Calculated properties

With AM05, we obtain for a Ni_Ir center in TiIrCuAl in F-43m (1/8 substitution) an average DOS within approximately ±0.4 eV of the Fermi level of 0.625 states/eV per atom.
Calculations on an Au_Ag center (next to 8 Ag, 1 Pd and 3 Pt) in PtPd2Ag6 in C2/m (4.17% Au doping) with DFT (r2SCAN) yield an average DOS within approximately ±0.4 eV of the Fermi level of 0.289 states/eV per atom.
With DFT (r2SCAN), we obtain for HfPd2Te6 in P-3m1 an average DOS within approximately ±0.4 eV of the Fermi level of 0.468 states/eV per atom.
Calculations on a v_Ir (q = 0) center in YIrAsO in P4/nmm (32-atom supercell) with r2SCAN+SOC yield an average DOS within approximately ±0.4 eV of the Fermi level of 0.289 states/eV per atom.
Calculations on CoPtPdNi in I-4m2 with DFT-PBEsol yield an average DOS within approximately ±0.4 eV of the Fermi level of 1.331 states/eV per atom, a spin polarization near the Fermi level of -49.11 % and a maximum local spin moment of 1.933 μB.
With hybrid DFT (HSE06), we obtain for a v_Ba (q = 0) center in Ba2GaBi5 in I4mm (32-atom supercell) an average DOS within approximately ±0.4 eV of the Fermi level of 0.446 states/eV per atom.
With rVV10, we obtain for Mn15FeAl16 in Fm-3m an average DOS within approximately ±0.4 eV of the Fermi level of 0.924 states/eV per atom, a spin polarization near the Fermi level of -73.33 % and a maximum local spin moment of 2.104 μB.
Calculations on a neutral Cu-on-Ni antisite in Ni2Cu7 in P-62m (27-atom cell) with HISS yield an average DOS within approximately ±0.4 eV of the Fermi level of 0.268 states/eV per atom.
Calculations on Y4C5 in Pbam with DFT (LDA) yield an average DOS within approximately ±0.4 eV of the Fermi level of 0.372 states/eV per atom.
With HISS, we obtain for a Co_Pt center in HfPtNi4 in F-43m (1/4 substitution) (remark: doubtful: the cells may be in different spin or electronic states, so their differences needn't come from the stated change) an average DOS within approximately ±0.4 eV of the Fermi level of 0.276 states/eV per atom.
With r2SCAN+rVV10, we obtain for Hf3Zr6Ti3Fe2Se4 in P31m an average DOS within approximately ±0.4 eV of the Fermi level of 0.716 states/eV per atom and a mixing energy relative to Hf3Zr3FeSe2 and Zr3Ti3FeSe2 in the P31m structure of 31.81 meV per atom.
With DFT-PBEsol, we obtain for a Zr_Nb center (7-fold site) in Nb2B3 in Cmcm (25% Zr doping) an average DOS within approximately ±0.4 eV of the Fermi level of 0.264 states/eV per atom.
Calculations on a v_Pd (q = 0) center in Ti4Nb3Pd in Pmmm (32-atom supercell) with HSEsol yield an average DOS within approximately ±0.4 eV of the Fermi level of 1.157 states/eV per atom.
Calculations on a Si_Sb center in Hf2Sb in I4/mmm (1/16 substitution) with HSE12s yield an average DOS within approximately ±0.4 eV of the Fermi level of 0.568 states/eV per atom.
Calculations on Zr5Ga2Sb in Fmmm with optB88-vdW yield an average DOS within approximately ±0.4 eV of the Fermi level of 1.161 states/eV per atom.
Calculations on a Gd_Ru center in B2 RuAl in Pm-3m (25% Gd doping) with hybrid DFT (HSE06) yield an average DOS within approximately ±0.4 eV of the Fermi level of 0.356 states/eV per atom, a spin polarization near the Fermi level of 6.73 %, a net μ_spin per cell of 7.357 μB and a maximum local spin moment of 7.113 μB.
Calculations on Sr2Au3Zn4Al in P-4m2 with DFT (LDA) yield an average DOS within approximately ±0.4 eV of the Fermi level of 0.452 states/eV per atom.
Calculations on Y4SiAsS2 in P2/m with TM (remark: doubtful) yield an average DOS within approximately ±0.4 eV of the Fermi level of 0.233 states/eV per atom.
With DFT (r2SCAN), we obtain for Zr2TiPdTe8 in Pm an average DOS within approximately ±0.4 eV of the Fermi level of 0.433 states/eV per atom.
Calculations on an Ag_Al (q = 0) center in Ag5Al in P4/mmm (24-atom supercell) with SG4 yield an average DOS within approximately ±0.4 eV of the Fermi level of 0.296 states/eV per atom.
With hybrid DFT (HSE06), we obtain for L12 Fe3Al an average DOS within approximately ±0.4 eV of the Fermi level of 0.459 states/eV per atom, a spin polarization near the Fermi level of -41.65 % and a maximum local spin moment of 3.000 μB. As measured, Fe3Al (phase not stated) has an ordered moment of 1.5 μB (for Fe, Fe A site, ordered alloy).
Calculations on a Pb_Sn center (site 4 of 4) in Ag9Cu3Sn4 in Pm (1/8 substitution) with r2SCAN+SOC (remark: doubtful) yield an average DOS within approximately ±0.4 eV of the Fermi level of 0.279 states/eV per atom.
Calculations on a neutral Ag vacancy in La2AgAl7 in P4mm (40-atom cell) with hybrid DFT (HSE06) yield an average DOS within approximately ±0.4 eV of the Fermi level of 0.280 states/eV per atom.
With r2SCAN+rVV10, we obtain for ZrMn6GaGe5 in P-6m2 an average DOS within approximately ±0.4 eV of the Fermi level of 0.431 states/eV per atom, a spin polarization near the Fermi level of -12.61 % and a maximum local spin moment of 2.460 μB.